Simulation summary

Calculations on the Ta-N pair (TaZr–NO) in monoclinic ZrO2 (charge +1, spin 1/2, on the O site with 3 Zr at a mean 2.09 Å, about C1 symmetry, nucleus: Ta with 6 O at 1.93 to 2.20 Å and 1 N at 2.03 Å, part of the defect, 2.03 Å from the atom with the most spin) with hybrid DFT (HSE06) (remark: transition-metal guests' couplings missed their lab check; this charge is never the stable one; the PAW potential made test molecules' isotropic parts too large; the isotropic part lacks core polarization; in a test radical the isotropic part was over 25% off the all-electron value) yield a principal ¹⁸¹Ta hyperfine value (smallest in size) of -67.0 MHz, a principal ¹⁸¹Ta hyperfine value (middle in size) of -70.9 MHz and a principal ¹⁸¹Ta hyperfine value (largest in size) of -79.1 MHz.